First-principles data

HSE run on a regular Si-Si bond near the interface of SiO2 on Si(001) under 1.5% biaxial tension, 1.5 Å into the Si from interface 1, at a site bonded to 1 O + 3 Si, Fermi level at the VBM of Si (remark: one site in one model; not checked against measurements) finished: formation energy referenced to the neutral as-built site, charge state +2 = 1.83 eV, formation energy referenced to the neutral as-built site, charge state 0 = 0.00 eV